GW (G0W0 from HSE06) predicts that tetragonal Zn2Cd2SeTe3 (P-4m2) has a theoretical minimum direct energy gap of 1.944 eV and a median energy of optical transitions of 5.610 eV.